## β-MgMoO4, point defect Ni_Mo (site 2 of 2), 1 in 4
DFT (PBEsol) results
net μ_spin per cell: 4 μB
largest atomic spin magnetic moment: 1.371 μB

## ScIn3S6 (R3, #146), point defect Ti_In (site 1 of 3), 1 in 12
PBEsol+SOC results
remark: doubtful: the moment doesn't fit the electron count, so bands are partly filled on this k-mesh
net μ_spin per cell: 0.747 μB
largest atomic spin magnetic moment: 0.499 μB
largest orbital moment magnitude on any atom: 0.044 μB

## CsVCl6 (F-43m), Mo substituting for V, 1 in 4
r2SCAN meta-GGA results
net μ_spin per cell: 1 μB
largest atomic spin magnetic moment: 0.647 μB

## Rb2CaBr4 (C2/m, #12), point defect Se_Br (next to 2 Ca), 1 in 20
WC results
net μ_spin per cell: 1 μB
largest atomic spin magnetic moment: 0.835 μB

## tetragonal SrHfO3 (I4/mcm, #140), point defect Ta_Hf, 12.5% Ta
r²SCANh results
remark: doubtful
net μ_spin per cell: 0.500 μB
largest atomic spin magnetic moment: 0.268 μB

## hexagonal LiO, point defect As_O, 2.78% As
mBEEF results
net μ_spin per cell: 1 μB
largest atomic spin magnetic moment: 0.337 μB

## MgSiO3 post-perovskite, point defect Ti_Mg, 1 in 10
r²SCAN+rVV10 results
net μ_spin per cell: 2 μB
largest atomic spin magnetic moment: 1.406 μB

## YGaAl6N8 (P-42m, #111), point defect Vac_N^× (next to 3 Al and 1 Y), 32-atom cell
DFT (PBEsol) results
remark: doubtful: the moment doesn't fit the electron count, so bands are partly filled on this k-mesh
net μ_spin per cell: 0.852 μB
largest atomic spin magnetic moment: 0.059 μB

## TiVO3 (R-3), Co substituting for Ti, 1 in 8
HSE06 hybrid DFT results
net μ_spin per cell: 3 μB
largest atomic spin magnetic moment: 2.571 μB

## CaNi8 (I4/mmm, #139), point defect Vac_Ni^× (next to 2 Ca and 10 Ni), 27-atom cell
HSE03 results
net μ_spin per cell: 16.84 μB
largest atomic spin magnetic moment: 0.949 μB

## MnN2Cl2 (C2/m, #12), point defect Cl_N^×, 35-atom cell
r²SCAN+rVV10 results
remark: not the ground state
net μ_spin per cell: 37 μB
largest atomic spin magnetic moment: 4.572 μB

## K3B6O10Cl (R3m, #160), point defect Ba_K, 1 in 9
MS-PBEl results
net μ_spin per cell: 0.999 μB
largest atomic spin magnetic moment: 0.196 μB

## 24R-SiC (R3m), W substituting for Si (site 4 of 8), 12.5% W
optB86b-vdW results
remark: doubtful
net μ_spin per cell: 0.123 μB
largest atomic spin magnetic moment: 0.058 μB

## Ba3FeO4 (R-3c, #167), point defect Ar_i^×, 32-atom cell
MGGAC results
net μ_spin per cell: 16 μB
largest atomic spin magnetic moment: 3.486 μB

## MgVO3 (Cmcm, #63), point defect Ga_Mg, 1 in 6
r2SCAN meta-GGA results
net μ_spin per cell: 7 μB
largest atomic spin magnetic moment: 1.418 μB

## SrBeF4 (P21/c), Ga substituting for Be, 1 in 8
r²SCAN+D3(BJ) results
net μ_spin per cell: 1 μB
largest atomic spin magnetic moment: 0.164 μB